We ran DD-r2SCAN on the Rh_{Si} defect in beta-silicon carbide (M_tot = 0 μ_B at q = +1, M_tot = 1 μ_B at q = 0) and found that its mass-weighted displacement ΔQ between the charge states (+1/0) is 0.73 amu^½ Å and its largest displacement of an atom between the charge states (+1/0) is 0.06 Å.
When a Bi dopant on an Al site in alpha-alumina [R-3c] (spin-polarized, total moment 1 μB at charge state -1 and 0 μB at charge state -2) is calculated with r²SCAN, the mass-weighted displacement ΔQ between the charge states (-1/-2) is 2.76 amu^½ Å and the largest displacement of an atom between the charge states (-1/-2) is 0.26 Å.
When the Zr_{Hf} defect in hafnium oxide (HfO2) [No. 29] (M_tot = 0 μ_B at q = 0, M_tot = 1 μ_B at q = -1) is calculated with HSE, the mass-weighted displacement ΔQ between the charge states (0/-1) is 2.04 amu^½ Å and the largest displacement of an atom between the charge states (0/-1) is 0.19 Å.